Calculated properties

Formula; Symmetry; Functional; Result; experimental value
monoclinic Na1 O12 P4 Y1; P2_1/c; DFT (r2SCAN); "effective hole mass along the ab-plane normal 3.8 m0; m_h* (∥ b) 11 m0"; -
orthorhombic B1 Cs1 O4 Si1; Pna2_1; DFT (r2SCAN); "a-axis hole effective mass 2.1 m0; m_h* (∥ b) 4.2 m0; effective hole mass along the crystallographic c axis 13 m0"; -
monoclinic Co3 F8 Li2; C2/m; r²SCAN+U; "m_h* (∥ b) 6.8 m0; effective hole mass along the crystallographic c axis 14 m0"; -
monoclinic Ni1 O4 V1; Cm; r²SCAN+U; "hole effective mass at 12° from the c axis 2.1 m0; hole effective mass at 12° from the a* axis 3.0 m0; m_h* (∥ b) 3.9 m0"; -
monoclinic Ca2 Fe1 O6 Ta1; P2_1/c; r²SCAN+U; "hole effective mass at 3° from the normal to the ab plane 1.8 m0; m_h* (∥ b) 6.4 m0; hole band mass in a direction inclined at 3° to [100] 8.3 m0"; -
orthorhombic Nb1 O4 Sc1; Cmmm; DFT (r2SCAN); "m_h* (∥ b) 1.8 m0; effective hole mass along the crystallographic c axis 2.0 m0; a-axis hole effective mass 2.4 m0"; -
trigonal K2 O8 Pr1 Rb1 V2; P-3m1; DFT (r2SCAN); "in-plane (ab) hole effective mass 4.7 m0; effective hole mass along the crystallographic c axis 5.1 m0"; -
monoclinic As2 Ba1 In1 Tl1; C2/m; r²SCAN+rVV10; "hole effective mass at 14° from the a* axis 0.25 m0; m_h* (∥ b) 0.75 m0; hole effective mass at 14° from the c axis 0.77 m0"; -
trigonal Ce1 Cl6 Ni1; P-31m; r²SCAN+U+rVV10; "in-plane (ab) hole effective mass 3.3 m0; effective hole mass along the crystallographic c axis 5.9 m0"; -
BiMgCrO5; P21/c; r²SCAN+U; "m_h* (∥ b) 1.8 m0; hole band mass in a direction inclined at 2° to [100] 2.7 m0; hole effective mass at 2° from the normal to the ab plane 4.9 m0"; -
BaCdSn2F8; P2/m; r²SCAN+rVV10; "m_h* (∥ b) 1.7 m0; effective hole mass along the crystallographic c axis 1.9 m0"; -
RbAm(CO3)2; C2/c; DFT (r2SCAN); "m_h* (∥ b) 3.9 m0; hole band mass in a direction inclined at 5° to [100] 5.5 m0; hole effective mass at 5° from the normal to the ab plane 46 m0"; -
triclinic Ag1 B2 Cd2 O6; P-1; DFT (r2SCAN); "hole band mass in a direction inclined at 24° to [100] 5.2 m0; effective hole mass along a direction 3 degrees from the crystallographic b axis 9.3 m0; hole effective mass at 3° from the normal to the ab plane 28 m0"; -
γ-CaSO4; P6_222; DFT (r2SCAN); "in-plane (ab) hole effective mass 5.4 m0; effective hole mass along the crystallographic c axis 3.8 m0"; -
tetragonal Cr1 Mg30 O32 Sr1; P4/mmm; r²SCAN+U; in-plane (ab) hole effective mass 29 m0; -
tetragonal F12 In2 Sr3; P4/mbm; DFT (r2SCAN); "in-plane (ab) hole effective mass 40 m0; effective hole mass along the crystallographic c axis 14 m0"; -
monoclinic C10H15N5O4; P2_1; r²SCAN+rVV10; "a-axis hole effective mass 3.6 m0; m_h* (∥ b) 4.1 m0"; -
hexagonal MnTe; -; DFT (r2SCAN); "in-plane (ab) hole effective mass 0.22 m0; effective hole mass along the crystallographic c axis 0.67 m0"; hole mass 0.25 m_e (hexagonal, in the basal plane), hole mass 1 m_e (hexagonal, along c, 80 K, p-type, low resistivity, infrared reflectance)
monoclinic La2 S6 Tl3 Tm1; C2/m; r²SCAN+rVV10; "effective hole mass along the ab-plane normal 0.25 m0; a-axis hole effective mass 0.61 m0; m_h* (∥ b) 0.62 m0"; -
orthorhombic Br1 N1 Zn2; Pnma; DFT (r2SCAN); "a-axis hole effective mass 0.72 m0; effective hole mass along the crystallographic c axis 1.3 m0; m_h* (∥ b) 30 m0"; -
monoclinic As1 Co1 Mn1 O6; C2/c; r²SCAN+U; "hole effective mass at 7° from the normal to the ab plane 2.7 m0; m_h* (∥ b) 8.0 m0; hole band mass in a direction inclined at 7° to [100] 8.3 m0"; -
trigonal Cl6 Na1 Sr1 Tl1; P-31c; r²SCAN+rVV10; "in-plane (ab) hole effective mass 14 m0; effective hole mass along the crystallographic c axis 1.7 m0"; -
orthorhombic Cd1 P2 Rb2 Sr1; Pmc2_1; r²SCAN+rVV10; "effective hole mass along the crystallographic c axis 0.78 m0; a-axis hole effective mass 1.0 m0; m_h* (∥ b) 37 m0"; -
monoclinic C8H4Cu3IN8; C2/m; r²SCAN+rVV10; "hole effective mass at 16° from the a* axis 2.4 m0; m_h* (∥ b) 3.0 m0; hole effective mass at 16° from the c axis 4.5 m0"; -
tetragonal Ag1 La2 Li1 O2 S2; P-4m2; DFT (r2SCAN); "in-plane (ab) hole effective mass 0.72 m0; effective hole mass along the crystallographic c axis 2.4 m0"; -
Tl2PbSnF6; P1; DFT (r2SCAN); "hole mass 14° off [1−11] 1.7 m0; hole mass 17° off [1−1−1] 2.8 m0; hole mass 15° off [11−1] 3.0 m0"; -
Rb2SrP2O7; C2/c; DFT (r2SCAN); "hole band mass in a direction inclined at 3° to [100] 3.9 m0; m_h* (∥ b) 4.2 m0"; -
monoclinic Cd1 H2 O8 Se2; P2_1/c; DFT (r2SCAN); "hole band mass in a direction inclined at 10° to [100] 5.0 m0; m_h* (∥ b) 14 m0; hole effective mass at 10° from the normal to the ab plane 17 m0"; -
triclinic Ba1 Co1 O7 P2; P-1; r²SCAN+U; hole band mass in a direction inclined at 30° to [100] 24 m0; -
trigonal F9 Hg2 Rb3; P-3m1; DFT (r2SCAN); "in-plane (ab) hole effective mass 1.9 m0; effective hole mass along the crystallographic c axis 9.6 m0"; -
wurtz-kesterite Li2ZnSnS4; -; DFT (r2SCAN); "m_h* (∥ b) 0.88 m0; hole band mass in a direction inclined at 3° to [100] 1.8 m0; hole effective mass at 3° from the normal to the ab plane 2.1 m0"; -
monoclinic Se3 Y1; C2; r²SCAN+rVV10; "hole mass 9° off [10−1] 1.9 m0; m_h* (∥ b) 2.2 m0; hole effective mass at 22° from the normal to the ab plane 2.7 m0"; -